DFT results

| compound | system | functional | remark | minimum interatomic distance between Ru of the adsorbed molecule and H of the inhibitor layer [Å] | Δz of the precursor's Ru from the undisturbed layer's top heavy atom, positive above it [Å] | net charge of the adsorbed molecule by Bader charge analysis [e] |
|---|---|---|---|---|---|---|
| amorphous SiO2 with 4.1 OH/nm² | RuO4 adsorbed on a full inhibitor layer of octylphosphonic acid (bound by OctPO3H2 + OH* → PC8H18O3* + H2O; 4.1 per nm²), 1.45 nm² supercell | r²SCAN+rVV10 | one patch of a glass that a learned potential made; the slab has a lower form | 2.98 | -3.3 | -0.07 |
| bare TiN(100) surface | tricarbonyl(trimethylenemethane)ruthenium adsorbed on a full inhibitor layer of butyltrihydroxysilane (bound by Si(nBu)(OH)3 → SiC4H11O3* + ½ H2; 5.6 per nm²), 1.78 nm² supercell | r²SCAN+rVV10 | its electronic state is in doubt | 3.27 | 3.9 | 0.00 |
| bare Cu(111) slab | bis(ethylcyclopentadienyl)ruthenium adsorbed on a full inhibitor layer of pyridine (bound by pyridine → C5H4N* + ½ H2; 4.7 per nm²), 1.48 nm² supercell | r²SCAN+rVV10 | - | 3.03 | 3.4 | 0.02 |
| Cu2O(100) with a bridging OH density of 5.6 nm⁻², as a model of the native oxide on Cu | bis(ethylcyclopentadienyl)ruthenium adsorbed on a full inhibitor layer of acetic acid (bound by AcOH + OH* → C2H3O2* + H2O; 5.6 per nm²), less one molecule per cell,, 1.43 nm² supercell | r²SCAN+rVV10 | - | 2.99 | 1.7 | 0.02 |
| a-Si3N4 with 4.3 NH2/nm² and 4.3 NH/nm² | bis(ethylcyclopentadienyl)ruthenium adsorbed on a full inhibitor layer of benzoic acid (bound by PhCOOH + NH2* → C7H5O2* + NH3; 4.3 per nm²), 1.16 nm² supercell | r²SCAN+rVV10 | one patch of a glass that a learned potential made; the slab has a lower form | 3.05 | 2.6 | 0.02 |
| amorphous TiO2 with 4.1 OH/nm² | bis(ethylcyclopentadienyl)ruthenium adsorbed on a full inhibitor layer of ethanol (bound by EtOH + OH* → C2H5O* + H2O; 4.1 per nm²), 1.46 nm² supercell | r²SCAN+rVV10 | one patch of a glass that a learned potential made | 3.12 | 1.0 | 0.02 |